Computed values

r²SCAN+rVV10 predicts that cubic rubidium potassium lutetium chloride Rb₂KLuCl₆ (Fm3̄m) has a closest Lu–Cl contact distance of 2.56 Å, a closest K–Cl contact distance of 2.90 Å and a closest Rb–Cl contact distance of 3.86 Å.